rev-vdW-DF2 run on TaNI2* dissociation into TaI2* and N* on the N-terminated ε-TaN(10-11) surface finished: d_TS(Ta-N), breaking bond = 3.39 Å, absolute value of the transition-state imaginary frequency, frozen slab = 84 cm^-1, net Bader charge of the adsorbate at the transition state = -0.98 e, ZPE correction to E_a,fwd = -0.03 eV